bixbyite Y₂O₃, substitutional antimony impurity at the yttrium site (Sb_Y), charge +1, spin 1/2, on the Y site with 6 O at a mean 2.28 Å, about C3 symmetry, nucleus: Y with 6 O at 2.23 to 2.40 Å, 3.52 Å from the atom with the most spin, mean of 3 alike | HSE06 (remark: this charge is never the stable one) | net spin within the atom's Voronoi cell 0.006 electrons | d contribution to the site's PAW-sphere spin magnetisation 0.004 electrons | f-orbital spin population in the atom's PAW sphere 0.001 electrons
baddeleyite (ZrO₂), substitutional cobalt impurity at the zirconium site (Co_Zr), charge 0, spin 5/2, about C1 symmetry, nucleus: Co with 6 O at 1.84 to 2.15 Å, part of the defect and with the most spin | HSE06 | net spin within the atom's Voronoi cell 3.202 electrons | N_s↑ − N_s↓ in the atom's PAW sphere 0.002 electrons | spin-up minus spin-down p occupation in the atom's PAW sphere 0.007 electrons | d contribution to the site's PAW-sphere spin magnetisation 3.159 electrons
C (space group Fd3̄m, cubic), substitutional silver atom (Ag_C), charge +1, spin 1, about C3v symmetry, nucleus: Ag with 12 C at 1.89 to 2.59 Å, part of the defect, 1.89 Å from the atom with the most spin | PBEsol on HSE06 geometries | net spin within the atom's Voronoi cell 0.315 electrons
α-quartz GeO₂, substitutional titanium impurity at the germanium site (Ti_Ge), charge +1, spin 1/2, about C1 symmetry, nucleus: Ti with 4 O at 1.76 to 1.99 Å, part of the defect, 1.99 Å from the atom with the most spin | PBEsol on HSE06 geometries (remark: a lower, rearranged state exists) | net spin within the atom's Voronoi cell -0.032 electrons
diamond cubic Si, bismuth–gold complex (Bi_Si–Au_Si), charge +1, spin 3/2, about C3v symmetry, nucleus: Si with 4 Si at 2.35 to 2.36 Å, 5.69 Å from the atom with the most spin, mean of 3 alike | HSE06 (remark: the ground state is unsure) | net spin within the atom's Voronoi cell 0.040 electrons | N_s↑ − N_s↓ in the atom's PAW sphere 0.003 electrons | spin-up minus spin-down p occupation in the atom's PAW sphere 0.017 electrons | d contribution to the site's PAW-sphere spin magnetisation 0.001 electrons
polar orthorhombic HfO₂ (space group Pca2₁, orthorhombic), silicon–carbon complex (Si_Hf–C_O), charge +1, spin 1/2, on the O site with 4 Hf at a mean 2.18 Å, about C1 symmetry, nucleus: Hf with 7 O at 2.01 to 2.36 Å, 3.23 Å from the atom with the most spin | PBEsol on HSE06 geometries (remark: the electron may be partly the host's own) | net spin within the atom's Voronoi cell 0.011 electrons
diamond-cubic Ge, nitrogen–gallium complex (N_Ge–Ga_Ge), at the measured lattice, charge -1, spin 1/2, about C3v symmetry, nucleus: Ge with 4 Ge at 2.45 to 2.46 Å, 8.27 Å from the atom with the most spin, mean of 6 alike | HSE06 (remark: the cell is far too small for this state; sensitive to the k-mesh) | net spin within the atom's Voronoi cell 0.008 electrons | N_s↑ − N_s↓ in the atom's PAW sphere 0.003 electrons | spin-up minus spin-down p occupation in the atom's PAW sphere 0.001 electrons
rutile SnO₂, substitutional cobalt impurity at the tin site (Co_Sn), charge -1, spin 2, about D2h symmetry, nucleus: Sn with 6 O at 2.03 to 2.09 Å, 3.68 Å from the atom with the most spin, mean of 4 alike | PBEsol on HSE06 geometries | net spin within the atom's Voronoi cell 0.003 electrons
zinc-blende GaAs (space group F4̄3m, cubic), vacancy–carbon complex (V_As–C_As), charge +1, spin 1/2, about Cs symmetry, nucleus: Ga with 3 As at 2.44 to 2.45 Å, with the most spin | r²SCAN on HSE06 geometries (remark: this charge is never the stable one) | net spin within the atom's Voronoi cell 0.363 electrons
bixbyite In₂O₃, fluorine–carbon complex (F_O–C_O), charge 0, spin 1/2, about C1 symmetry, nucleus: In with 4 O at 2.11 to 2.23 Å and 1 C at 2.17 Å, 2.17 Å from the atom with the most spin | DD-PBE0 on HSE06 geometries (remark: this charge is never the stable one) | net spin within the atom's Voronoi cell 0.018 electrons
ZrSiO4 (space group I41/amd), vacancy of O next to interstitial H, charge -2, spin 1/2, about C1 symmetry, nucleus: Si with 3 O at 1.70 to 1.72 Å, 2.75 Å from the atom with the most spin | HSE06 | net spin within the atom's Voronoi cell 0.056 electrons | N_s↑ − N_s↓ in the atom's PAW sphere -0.006 electrons | spin-up minus spin-down p occupation in the atom's PAW sphere 0.004 electrons | d contribution to the site's PAW-sphere spin magnetisation 0.010 electrons
4H-SiC, sulfur–oxygen complex (S_C–O_C), 4H polytype, charge +1, spin 1/2, on the hexagonal site of C and the hexagonal site of C, about C1 symmetry, nucleus: Si with 1 O at 1.77 Å and 3 C at 1.84 to 1.88 Å, 3.22 Å from the atom with the most spin | PBEsol on HSE06 geometries (remark: probably depends on the cell's size; sensitive to the k-mesh) | net spin within the atom's Voronoi cell 0.011 electrons
HfZrO₄ (space group Pc, monoclinic), strontium–scandium complex (Sr_Hf–Sc_Hf), polar orthorhombic phase, Hf and Zr in alternate (001) planes, charge 0, spin 1/2, about C1 symmetry, nucleus: Hf with 7 O at 2.02 to 2.24 Å, 2.1 Å from the atom with the most spin | PBEsol on HSE06 geometries (remark: a lower, rearranged state exists) | net spin within the atom's Voronoi cell -0.009 electrons
β-Si₃N₄, substitutional niobium impurity at the silicon site (Nb_Si), charge -1, spin 1, about Cs symmetry, nucleus: Si with 4 N at 1.67 to 1.73 Å, 3.18 Å from the atom with the most spin | r²SCAN on HSE06 geometries | net spin within the atom's Voronoi cell 0.011 electrons
zinc-blende GaP (space group F4̄3m, cubic), oxygen–magnesium complex (O_P–Mg_Ga), charge -1, spin 1/2, about Cs symmetry, nucleus: Ga with 4 P at 2.35 to 2.36 Å, 3.87 Å from the atom with the most spin, mean of 2 alike | r²SCAN on HSE06 geometries | net spin within the atom's Voronoi cell 0.027 electrons
zinc-blende SiGe, substitutional platinum impurity at the silicon site (Pt_Si), an ordered alloy, charge +1, spin 1/2, about C3v symmetry, nucleus: Ge with 3 Si at 2.39 to 2.40 Å and 1 Pt at 2.42 Å, 2.42 Å from the atom with the most spin | HSE06 (remark: sensitive to the k-mesh) | net spin within the atom's Voronoi cell 0.214 electrons | N_s↑ − N_s↓ in the atom's PAW sphere 0.014 electrons | spin-up minus spin-down p occupation in the atom's PAW sphere 0.113 electrons | d contribution to the site's PAW-sphere spin magnetisation -0.001 electrons